1. CuGa5S8 [P-42m]: r²SCAN (remark: signs depend on the cell's orientation) bare electronic contribution to r41 1.62 pm/V, bare electronic contribution to r63 1.71 pm/V